r2SCAN+rVV10 run on OH-terminated amorphous SiO2 (4.1 OH nm⁻²), inhibitor layer of trichloro(propyl)silane (bound by Si(nPr)Cl3 + H* → SiC3H7Cl2* + HCl), 1.45 nm² supercell, coverage of 0.7 molecules/nm² (remark: one patch of a glass that a learned potential made; the slab has a lower form; this layer may not form) finished: ⟨d(Si–O)⟩ for bonds to the surface = 1.61 Å, mean Bader charge of the largest adsorbed fragment of a molecule = 0.87 e, Δμ per cell vs. the uninhibited surface (positive for positive end outward) = -0.05 e Å